* monoclinic TaTe<sub>4</sub>Cl (C2/c, No. 15): rev-vdW-DF2 density 6.878 g/cm³, mean distance to the nearest neighbour 2.849 Å, lattice constant a 8.671 Å, lattice constant b 13.01 Å, lattice constant c 6.680 Å, β of the conventional cell 111.3 °
* V2W (Fd-3m): r2SCAN lattice constant a 6.961 Å